Computed values

PBE0-D3(BJ)/SMD//B3LYP-D4 predicts that Ge-Si cleavage by aqueous HF/HCl in a Ge(SiH3)(OH)2-SiH3 cluster representing SiGe (3 extra explicit H2O, [preassociated etchant] = 1 M, associative mechanism) (remark: this method missed its lab check; the change with temperature is unreliable; ωB97M-V's barriers for Ge and SiGe are far above those from measured etch rates) has a log10 k (Eyring, per bond, k in s⁻¹, 80 °C, 1 M preassociated etchant) of -10.8.
ωB97M-V//ωB97X-D3(BJ) predicts that the precursor complex in the gas-phase ligand metathesis of TaCl5 with SiH(CH3)3 giving TaHCl4 and SiCl(CH3)3 (spin singlet) (remark: not checked against measurements) has a 298 K enthalpy referenced to the isolated reactants of -46.1 kJ/mol.
HSE06 (relaxed in HSE06) predicts that the O-site N dopant in amorphous InGaZnO (In/Ga/Zn = 2/2/1) (site-averaged) (remark: a learned potential made the glass; not checked against measurements, and a related check on crystals missed) has an effective electron correlation energy (U) of 0.17 eV.
r2SCAN with semicore states predicts that a Ga atom (bonded to 4 O at 1.80 to 1.91 Å) in amorphous Ga-Zn-O with Ga:Zn = 1:2 (quenched sample no. 2, free of defects) (remark: such values missed their lab check; a learned potential made the glass) has a ⁷¹Ga NMR quadrupolar coupling parameter C_Q of -20.9 MHz.
rev-vdW-DF2//r2SCAN+rVV10 gives NH2 on the fully Si–H terminated Si(111) surface (coverage 0.87 per nm², reacted: NH3 (with H from the surface, on Si)) (remark: not checked against measurements; electrons probably enter the slab's conduction band, so it's sensitive to the cell and method; other products may be lower) an energy change on reactive adsorption of the gas-phase molecule (negative if exothermic) of -1.91 eV.
r2SCAN+rVV10 predicts that polar orthorhombic (Pca21) ZrO2 with La on 6.25% of the cation sites, Ge on 3.12% of the cation sites and compensating vacancies on 1.56% of the O sites (stress-free, one quasi-random Zr29La2GeO63 cell) has an ECN of La of 7.0, a mean bond length at La sites of 2.396 angstrom, an ECN of Zr of 6.5, a mean bond length at Zr sites of 2.142 angstrom, an ECN of Ge of 4.0 and a mean bond length at Ge sites of 1.804 angstrom.
r2SCAN+rVV10//rev-vdW-DF2 gives splitting of chemisorbed CHNH2 into adsorbed CHNH and a hydrogen adatom on Si-terminated TaSi2(10-12) (remark: not checked against measurements; the surface itself rearranges) a reaction energy for separately adsorbed reactants and products of -0.36 eV.
harmonic transition-state theory on r2SCAN+rVV10//rev-vdW-DF2 predicts that CH3NH2* → CH3* + NH2* on W(110) (remark: the same calculation in rev-vdW-DF2 missed its lab check on barriers; only an estimate, as no saddle converged) has a log10 of the rate constant of the forward reaction in s⁻¹ at 200 °C of 1.1, a log10 of the rate constant of the forward reaction in s⁻¹ at 300 °C of 2.9, a log10 of the rate constant of the forward reaction in s⁻¹ at 400 °C of 4.3, a common logarithm of the rate constant of the back reaction in s⁻¹ per site, at 300 °C and unit coverages of -10.6 and a log10 γ at 300 °C, γ = reaction probability per gas-surface collision of -0.9.
RPBE//r2SCAN+rVV10 gives the removal of one surface atom as AlCl3(g) on Al2O3 (amorphous, initially bare) after HCl adsorption to a surface coverage of 2.7 per square nanometer (surface unit cell of 1.11 nm²) (remark: not checked against measurements; a rebuilt layer, which a real surface needn't reach; an upper bound; one patch of a glass that a learned potential made) a minimum removal energy over the sites sampled, any ligands coming from the surface of 5.81 eV.
scalar-relativistic r2SCAN predicts that a free pair of neutral manganese and niobium atoms (lowest-lying state found, measured from the free-atom dissociation limit) (remark: not checked against measurements) has a pair potential V(r) at r = 0.25 Å of 10464.9 eV, a pair potential V(r) at r = 0.3 Å of 6894.0 eV, a pair potential V(r) at r = 0.35 Å of 4586.5 eV, a pair potential V(r) at r = 0.4 Å of 3189.3 eV, a pair potential V(r) at r = 0.45 Å of 2288.6 eV and a pair potential V(r) at r = 0.5 Å of 1672.9 eV.
scalar-relativistic CCSD(T) predicts that an isolated pair of neutral H atoms (lowest electronic state found, head-on collision, by centre-of-mass energy) (remark: not checked against measurements) has a classical turning point at 1 eV of 0.3914 angstrom, a classical turning point at 3 eV of 0.3583 angstrom, a classical turning point at 10 eV of 0.2853 angstrom, a classical turning point at 30 eV of 0.1921 angstrom and a classical turning point at 100 eV of 0.0964 angstrom.
ωB97X-D3(BJ) gives gaseous TiCl4(PH3)⁺ (doublet, in loosely held pieces, cation of: tetrachloro(phosphine)titanium) (remark: DFT may falsely share the charge between the ion's pieces) a Hirshfeld atomic charge of Ti of 0.46 e, a lowest Hirshfeld partial charge on any Cl atom of -0.06 e, a most positive Hirshfeld charge on a single Cl atom of -0.01 e, a net Hirshfeld spin population at the Ti site of 0.04, a minimum Hirshfeld atomic spin population ρs(Cl) of 0.00 and a highest Hirshfeld spin population among the chlorine atoms of 0.22.
r2SCAN+rVV10//rev-vdW-DF2 gives AlH(N(CH3)3) adsorbed on Al/Ni-terminated NiAl(110) (remark: the same calculation in rev-vdW-DF2 missed its lab check) a formation energy taking Al(s), CH4(g), NH3(g) and H2(g) as the reference states of 1.23 eV.
r2SCAN+rVV10 gives a substrate-free film of 10 cation layers cut parallel to (11-20) from a wurtzite-type AlN crystal (P63mc) (in-plane lattice: relaxed, reference area: as cut, surfaces: bare) (remark: not checked against measurements; the k-mesh can miss a band edge) an electron affinity from the bulk CBM, averaged over both surfaces of 1.31 eV.
r2SCAN + Boltzmann transport with a constant mean free path gives Sc3TlC (space group Pm-3m) (r2SCAN structure) (remark: this method missed its lab check; its Fermi surface is small, so slight doping could change this greatly) a 295 K ordinary Hall coeff. (low field, − for electrons, + for holes) of -173 ×10⁻¹⁰ m³/C.
RPBE//rev-vdW-DF2 predicts that cymene adsorbed on Ru(10-15) (cymene: p-cymene) (remark: the same calculation in rev-vdW-DF2 missed its lab check) has an adsorbate binding energy (negative = attractive) of -0.64 eV and a ΔE_form (ref. CH4(g) and H2(g)) of 9.36 eV.